formula; functional; remark; log10 of the backward rate constant in s⁻¹ (300 °C, per site at unit coverages)
dissociation of adsorbed CHCHCHCC into adsorbed C2H2 and CHCC on the Si-terminated NbSi2(10-12) surface; harmonic transition-state theory on optB88-vdW//rev-vdW-DF2; "the same calculation in rev-vdW-DF2 missed its lab check on barriers; the surface itself rearranges; the barrier may be far too high, as the path may not begin at the reactant's lowest pose"; 0.1
CHCHCHCC* → CHCHCH* + C2* step on the Si-terminated PtSi(011) surface, indexed with b < a < c; harmonic transition-state theory on optB88-vdW//rev-vdW-DF2; the same calculation in rev-vdW-DF2 missed its lab check on barriers; 4.6